Computed values

[GGA-PBEsol] Mo2P3 (P-6m2): N(E) within ~0.4 eV of EF = 0.220 states/eV per atom
[optB88-vdW] AgPdV2S4 (P-3m1), neutral antisite Pd on the Ag sublattice, 32 atoms per supercell: N(E) within ~0.4 eV of EF = 0.503 states/eV per atom
[r2SCAN-L] Ca3NTe (Pm-3m): N(E) within ~0.4 eV of EF = 0.401 states/eV per atom
[SG4] Sn3Ge5Si4 (Pm), B at the Si position (next to 3 Ge and 1 Si), x_B = 25%: N(E) within ~0.4 eV of EF = 0.175 states/eV per atom
[BEEF-vdW] In4Ni2MgCa (Amm2): N(E) within ~0.4 eV of EF = 0.437 states/eV per atom
[r2SCAN+D3(BJ)] ZrTe3 (P2_1/m), Ti at the Zr position, 1-in-8 replacement: N(E) within ~0.4 eV of EF = 0.274 states/eV per atom
[vdW-DF-C09] V2SeS (Pmc21): N(E) within ~0.4 eV of EF = 0.837 states/eV per atom
[r²SCAN] YMnSi (Pnma), neutral Mn vacancy, 24-atom cell: N(E) within ~0.4 eV of EF = 0.559 states/eV per atom, spin polarization near EF = -9.64 %, net spin magnetic moment per cell = 3.614 μB, highest spin moment of any atom = 3.812 μB